Simulation summary

[r2SCAN meta-GGA] O-site vacancy in amorphous quaternary In–Ga–Zn–O, In:Ga:Zn = 2:3:1, mean over O sites whose first shell is 2 Ga + 1 Zn (remark: a learned potential made the glass; not checked against measurements): energy relative to the average O site, charge +2 = 0.11 eV
[r2SCAN meta-GGA] O-site vacancy in amorphous quaternary In–Ga–Zn–O, In:Ga:Zn = 5:1:6, site-averaged, O coordinated to 3 In (remark: a learned potential made the glass; not checked against measurements): energy relative to the average O site, charge +2 = -0.11 eV
[r2SCAN meta-GGA] low-density a-InGaZnO₄ containing one V_O, ρ = 5.53 g cm⁻³, O site avg., first neighbours = 1 In + 1 Ga + 2 Zn (remark: a learned potential made the glass; not checked against measurements): energy relative to the average O site, charge +2 = 0.03 eV
[r2SCAN meta-GGA] amorphous indium gallium zinc oxide (In:Ga:Zn = 1:2:1 in atomic ratio) with interstitial hydrogen, O site avg., first neighbours = 1 In + 1 Ga + 2 Zn (remark: a learned potential made the glass; not checked against measurements): energy relative to the average O site, charge +1 = -0.05 eV